DFT results

With r2SCAN+rVV10, we obtain for hexagonal NiSe in P63/mmc a density of states within about 0.4 eV of the Fermi level of 0.697 states/eV per atom.
With HSE06@PBE, we obtain for MgZnSnSiO6 in R3 (1 + 1 superlattice) a calculated band gap of 4.46 eV.
Calculations on trigonal PdCuSnBi in P3m1 with r2SCAN+rVV10 yield a density of states within about 0.4 eV of the Fermi level of 0.371 states/eV per atom.
With HSE06, we obtain for a 2D form of CrPCl (remark: doubtful) an ionization energy of 7.08 eV.